DFT (r2SCAN) predicts that cleavage through a sheet of interstitial H in the (111) plane of copper (Cu) (Fm-3m, #225) (9.04 H atoms/nm² (1 per 2 primitive surface cells), charge-neutral supercell, cleaved between atomic layers 2.06 Å apart) (remark: not checked against measurements) has a change in unrelaxed cleavage energy per H atom with respect to the pristine crystal of -0.60 eV, a maximum traction under rigid separation of 17.2 GPa and a relative change in peak traction with respect to the pure crystal of -22.8 %.

DFT (r2SCAN) predicts that cleavage through a sheet of interstitial H in the (111) plane of platinum (Pt) (Fm-3m, #225) (3.72 H atoms/nm² (1 per 4 primitive surface cells), charge-neutral supercell, cleaved between atomic layers 2.27 Å apart) (remark: not checked against measurements; a lower, probably false magnetic state was set aside) has a change in unrelaxed cleavage energy per H atom with respect to the pristine crystal of -1.02 eV, a maximum traction under rigid separation of 22.5 GPa and a relative change in peak traction with respect to the pure crystal of -17.4 %.